crystal  symmetry  system  functional  remark  result  experiment
silver magnesium gallium sulfide (AgMg2GaS4)  I-42m  -  DFT (PBEsol)  -  atomic volume 21.7 Å^3/atom  -
Pt3Ag2Cu  P-3m1  -  DFT (PBEsol)  -  electronic DOS in a window of about ±0.2 eV centered on the Fermi energy 0.417 states/eV per atom  -
Nb-Ni-Co compound NbNiCo4  F-43m  on the lattice of NbRhCo4  PET-OMat-S (machine-learned potential)  -  frequency of the lowest Γ-point optical mode (negative values denote imaginary frequencies) 80.60 1/cm  -
Ir-Cu-Ta compound Ir2CuTa  Fm-3m  -  PET-OMat-S (machine-learned potential)  -  single-crystal elastic constant C11 243.4 GPa; single-crystal elastic constant C12 255.7 GPa; single-crystal elastic constant C44 144.7 GPa  -
Al3GaO4  P1  +1.2% uniaxial strain along [001]  SCAN+rVV10  -  atomic volume 14.7 Å^3/atom  -
mercury telluride  F-43m  -1.2% biaxial strain in the (001) plane  DFT (PBEsol)  -  energy relative to the unstrained structure 1.176 meV per atom; direction-averaged in-plane stress σip (positive for tension) -0.465 GPa  -
Ga3N2As  P3m1  -1% biaxial strain in the (10-10) plane  HSEsol  -  atomic volume 14.1 Å^3/atom  -
Fe2P2O7  C2/m  -  hybrid DFT (HSE06)  -  maximum spin magnetic moment on a single atom 3.723 μ_B  -
bismuth niobate  C2/c  -  DFT (r2SCAN)  -  hole eff. mass (directional harmonic avg.) 0.754 mₑ  -
rhodium  I4/mmm  -  DFT (r2SCAN)  -  theoretical density 12.11 g cm⁻³; mean nearest-neighbour distance 2.659 Å; lattice constant a 3.258 Å; length of lattice vector c 2.659 Å; mean bond length between the Rh site and its 10 nearest neighbours 2.660 Å  Rh (fcc, Fm-3m): density = 12.44 g/cm³ (293 K)
In5AlSb6  P3m1  -  DFT (r2SCAN)  -  formation energy -0.22 eV/atom  -
Sn3Pb3SeS5  Cm  +1.5% biaxial strain in the (100) plane  DFT (r2SCAN)  without LO-TO splitting  highest-frequency Γ mode without LO–TO splitting 238 1/cm  -